Calculated properties

At the r²SCAN level, intermetallic Ag3InGa3(0001) surface (P63/mmc) (9.5 Å thick film) shows a work function of 4.29 eV.